Simulation summary

r2SCAN+rVV10 run on GaAgTeSe (No. 9) finished: largest principal effective mass of holes = 0.78 m_e, splitting between the top two valence bands at the VBM = 0.27 eV, minimum energy separation to the next conduction band for states near the CBM = 1.47 eV, closest approach in energy of the top valence band to the next lower band around the VBM = 0.20 eV, energy separation between the CBM and the opposite-spin conduction band edge = 0.00 eV, absolute VBM offset between spin channels = 0.00 eV
r²SCAN run on corundum-type In2O3 (R-3c) finished: density ρ = 7.23 g/cc, formation energy with respect to competing phases = 21 meV atom⁻¹, cohesive energy = 4.49 eV atom⁻¹ [expt.: density = 7.31 g/cm³ (rhombohedral, calculated from the unit cell); In2O3 (Ia-3): cohesive energy = 4.46 eV per atom (heats of formation)]
r2SCAN+rVV10 with independent particles and HSE06's gap, where absorption reaches 1 per μm run on AuKBr₃ (No. 12) (remark: by direct transitions alone, 0.04 eV above the indirect gap) finished: photon energy at which the absorption coefficient reaches 1 μm⁻¹ = 1.05 eV
r²SCAN run on Cu₂PtLi (No. 123) finished: 300 K resistivity of 8-nm-wide square nanowires calculated with the r²SCAN functional = 13.9 μΩ cm
r²SCAN run on RhThP (No. 187) finished: net magnetic moment μ = 0.0 μ_B/atom
HSE06 with spin-orbit coupling run on K3TlPb4O6 (R3) finished: fraction of the CBM spin texture along a single axis (HSE06) = 34 %, CB-edge spin splitting Δ_c from HSE06 = 100 meV, bandgap calculated using HSE06 with SOC = 1.90 eV, single-axis spin fraction at the valence band edge in HSE06 = 47 %, HSE06 spin-splitting energy ΔE at the VBM = 0.000 meV, Rashba spin-orbit coupling parameter at the bottom of the conduction band in HSE06 = 0.99 eV Å
r²SCAN run on Na2MgSiO4 (Pna21) finished: net magnetic moment μ = 0.0 μ_B/atom
r²SCAN run on AgTbTe₂ (No. 113) finished: cell volume per atom = 30 A^3/atom